SiC (space group P63mc, no. 186), double-layer Shockley stacking fault (6,2) on the (0001) basal plane, 4H crystal, layers counted towards the silicon face in Zhdanov notation, mobile electrons at 10×10²⁰ e⁻/cm³ | r2SCAN meta-GGA | dilatation normal to the fault plane -0.023 Å
AlTi (space group P4/mmm, no. 123), coherent (111) twin boundary | r2SCAN meta-GGA (remark: rough) | dilatation normal to the fault plane -0.01 Å
ZnO (space group P63mc, no. 186), (10-10) IDB*, hole concentration 2×10²⁰ cm⁻³ | r2SCAN meta-GGA | dilatation normal to the fault plane 0.063 Å
hcp Ru0.667W0.333 random alloy with an I2 stacking fault on (0001), solute atoms not allowed to segregate | r2SCAN meta-GGA (remark: rough) | dilatation normal to the fault 0.04 Å
ZnS (space group F-43m), antiphase boundary on (110), after sliding sideways from the ideal structure, under 3% tensile strain along the plane's normal, counting the work against that constant stress | r2SCAN meta-GGA | dilatation normal to the fault plane 0.168 Å
CdS (space group P63mc, no. 186), extrinsic stacking fault (ESF) on (0001) | r2SCAN meta-GGA | dilatation normal to the fault plane 0.017 Å | fault-induced potential step ΔV (electron potential energy), crossing towards the cation face -0.118 eV
Cu (space group Fm-3m, no. 225), coherent (111) twin boundary, 3% compressive strain normal to the plane, including the work done against the constant normal stress | r2SCAN meta-GGA (remark: rough) | dilatation normal to the fault plane 0.01 Å
AlRh (space group Pm-3m, no. 221), anti-phase boundary on the (110) plane, nominal translation 1/2[1-11], laterally offset from the ideal structure, under equibiaxial in-plane compressive strain of 2% | r2SCAN meta-GGA (remark: rough) | dilatation normal to the fault plane 0.19 Å
BP (space group F-43m, no. 216), coherent (111) twin boundary, rotational twin | r2SCAN meta-GGA | dilatation normal to the fault plane 0.024 Å | fault-induced potential step ΔV (electron potential energy), crossing towards the cation face -0.046 eV
ZnTe (space group F-43m, no. 216), extrinsic stacking fault (ESF) on (111) | r2SCAN meta-GGA | dilatation normal to the fault plane 0.035 Å | fault-induced potential step ΔV (electron potential energy), crossing towards the cation face -0.018 eV
AuCu3 (space group Pm-3m, no. 221), (111) CSF, one half-crystal displaced by 1/6[11-2] relative to the other | r2SCAN meta-GGA (remark: rough) | dilatation normal to the fault plane 0.04 Å
midpoint of the 1/6[11-2](111) slip path in a random fcc Cu0.75Pd0.25 alloy, solute atoms not allowed to segregate | r2SCAN meta-GGA (remark: rough) | dilatation normal to the fault 0.05 Å